Computed values

amorphous In-Ga-Zn oxide (In:Ga:Zn = 2:1:2), O atom (bonded to 2 In, 1 Ga and 1 Zn at 1.90 to 2.26 Å), defect-free, quenched sample 4
functional: r2SCAN
remark: such values missed their lab check; a learned potential made the glass
C_Q(¹⁷O): 0.88 MHz
η (EFG): 0.82

bare (110)-oriented molybdenum surface, reacted SiH2 (split into SiH (on Mo) and H (on Mo)), coverage 0.89 per nm²
functional: r²SCAN on r²SCAN+rVV10 geometries
remark: other products may be lower
post-adsorption work function φ: 4.66 eV

3C-SiC (F-43m), Be on Si's site, charge -1, 1 unpaired electron, no free-carrier scattering, 1e20 defects/cm³
functional: PBEsol (partly with r²SCAN force constants) + T-matrix and Boltzmann transport
remark: the same calculation in r2SCAN missed its lab check on dopants that give free carriers; the defect's scattering is probably a little low; leaves out scattering by the defect's spin or reorientation; from a small supercell, whose images affect the defect strongly; sensitive to a small gap between the defect's levels
mean phonon-defect scattering rate τ⁻¹ at a frequency of 2 THz: 0.26 ns⁻¹
mean phonon-defect scattering rate τ⁻¹ at a frequency of 3 THz: 1.4 ns⁻¹
mean phonon-defect scattering rate τ⁻¹ at a frequency of 4 THz: 4.6 ns⁻¹
mean phonon-defect scattering rate τ⁻¹ at a frequency of 6 THz: 23 ns⁻¹
mean phonon-defect scattering rate τ⁻¹ at a frequency of 8 THz: 57 ns⁻¹
mean phonon-defect scattering rate τ⁻¹ at a frequency of 12 THz: 110 ns⁻¹

fourth intermediate in the aqueous cleavage of the Si-O bond of SiF3-OGe(OH)3 (a cluster model of SiGe's oxide) by H3PO4, 3 further explicit waters, etchant at 1 mol/L, associative path; at this point: adduct
functional: ωB97M-V/SMD//B3LYP-D4
Wiberg bond order (WBO) of the silicon–oxygen bond to the leaving group: 0.33
central Si atomic charge (IAO): 1.95 e
IAO-derived partial atomic charge on the O being displaced: -0.78 e

β-Si3N4 (P6_3/m), V_N–P_Si, charge +2, on the N site with 3 Si at 1.73 to 1.74 Å
functional: r2SCAN
remark: such values missed their lab check
initial-state N 1s core-level binding energy shift relative to the pristine crystal for an atom 3.5 Å from the defect center: 1.17 eV
initial-state N 1s core-level binding energy shift relative to the pristine crystal for an atom 3.6 Å from the defect center: 1.15 eV
initial-state N 1s core-level binding energy shift relative to the pristine crystal for an atom 5.1 Å from the defect center: 2.36 eV

free-standing (111) slab of polar orthorhombic (Pca21) HfO2 with 2 cation layers, polar axis c, with 1 × (OH⁻ added on the positive face and H⁺ added on the negative face) per 45 Å² cell
functional: r²SCAN+rVV10
remark: not checked against measurements; sensitive to the arrangement of H; the k-mesh can miss a band edge
IE (positive polar face): 7.06 eV
VBM depth below the vacuum level of the negative polar face: 6.29 eV
electron affinity of the positive polar surface: 2.53 eV
electron affinity of the negative polar surface: 1.76 eV
computed bandgap (counting any surface states): 4.53 eV

monoclinic ZrO2, Rh_Zr
functional: HSE06
shortest Rh–O separation, defect charge -1: 1.97 Å
displacement of Rh from the lattice site in charge state -1: 0.30 Å
shortest Rh–O separation, defect charge -2: 2.00 Å
displacement of Rh from the lattice site in charge state -2: 0.34 Å
shortest Rh–O separation, defect charge -3: 1.99 Å
displacement of Rh from the lattice site in charge state -3: 0.90 Å

amorphous In-Ga-Zn-O (In:Ga:Zn = 3:1:2), O atom (bonded to 2 In and 2 Zn; 3.76 Å from the defect) at interstitial H (charge +1; as a hydroxyl; nearest metals In at 2.6 Å, In at 2.7 Å, In at 2.7 Å, Zn at 2.9 Å and Ga at 3.0 Å)
functional: r2SCAN
remark: such values missed their lab check; a learned potential made the glass; the structure isn't a minimum in HSE06
C_Q(¹⁷O): 2.43 MHz
η (EFG): 0.57